Simulation summary

At the r2SCAN+rVV10+SOC level, a Ta$_2$PtPd$_4$(100) slab (space group C2/m, no. 12) (13.3 Å film) shows a work function of 4.6 eV. At the hybrid DFT (HSE06) level, a Ti$_2$Ge(10$\bar{1}$0) slab (space group P6$_3$/mmc, no. 194) (11.6 Å film) (remark: doubtful) shows a work function of 4.0 eV. According to DFT (r2SCAN), a CeRuSn(010) slab (space group C2/m, no. 12) (9.5 Å film) has a work function of 3.8 eV. According to r2SCAN+rVV10, a FeAlGe(001) slab (space group P4/nmm, no. 129) (21.9 Å film) has a work function of 4.1 eV. At the r2SCAN+SOC level, a BaMgAuGa$_2$(100) slab (space group Imm2, no. 44) (8.9 Å film) shows a work function of 3.4 eV. According to DFT (PBEsol), a Cu$_2$SnBi(10$\bar{1}$0) slab (space group P$\bar{3}$m1, no. 164) (3.7 Å film) has a work function of 4.3 eV. At the r2SCAN+SOC level, the (100) surface of HfTiTa2Ge2 (space group I4mm) (5.7 Å film) shows a work function of 4.1 eV. According to DFT (PBEsol), a MgScIr$_2$Ga$_2$(11$\bar{2}$0) slab (space group P$\bar{3}$m1, no. 164) (4.3 Å film) has a work function of 4.2 eV. According to DFT (PBEsol), the (10-10) surface of Ti2GaC MAX phase (space group P63/mmc) (10.5 Å film) has a work function of 3.8 eV. At the vdW-DF2 level, a Sr$_2$PdGa$_{10}$(101) slab (space group I4/mmm, no. 139) (4.3 Å film) shows a work function of 3.7 eV. At the HSE12s level, a Sc$_4$Ir$_2$Rh(0001) slab (space group R$\bar{3}$m, no. 166) (7.3 Å film) shows a work function of 2.8 eV. At the hybrid DFT (HSE06) level, the (110) surface of RuIrCuAl (space group P4mm) (8.1 Å film) shows a work function of 4.9 eV. According to optPBE-vdW, a (100) film of MgLa2P2 (about 12 Å thick (on the ordered crystal's own axes), with Sc for the outermost La) has a work function of 3.6 eV. According to vdW-DF-C09, the (100) surface of Pt2ZnGa2 (space group P4/mbm) (6.9 Å film) has a work function of 4.6 eV. According to r2SCAN+rVV10, the (11-20) surface of Y2Ni2Se (space group R-3m) (7.8 Å film) has a work function of 3.5 eV. At the optB88-vdW level, a BaScAs(101) slab (space group P4/nmm, no. 129) (7.9 Å film) shows a work function of 2.5 eV.